With r2SCAN on HSE06 geometries, we obtain for Al on Ga's site next to Fe on Ga's site in wurtzite GaN (space group P63mc) (charge 0, spin 5/2, about C1 symmetry, nucleus: Ga with 4 N at 1.94 to 1.96 Å, 3.17 Å from the atom with the most spin) (remark: the isotropic part lacks core polarization; in a test radical the isotropic part was over 25% off the all-electron value) a Fermi contact term for ⁶⁹Ga of 7.27 MHz and a ⁶⁹Ga anisotropic hyperfine parameter b (A∥ = a + 2b) of 0.99 MHz.

Calculations on In on Ga's site next to Zn on Ga's site in beta-Ga2O3 (space group C2/m) (charge 0, spin 1/2, on the Ga site with 4 O at a mean 1.84 Å and the Ga site with 6 O at a mean 2.00 Å, about Cs symmetry, nucleus: Ga with 6 O at 1.88 to 2.10 Å, 4.35 Å from the atom with the most spin, mean of 2 alike) with PBEsol on HSE06 geometries (remark: the isotropic part lacks core polarization) yield a Fermi contact term for ⁶⁹Ga of -7.24 MHz and a ⁶⁹Ga anisotropic hyperfine parameter b (A∥ = a + 2b) of 0.95 MHz.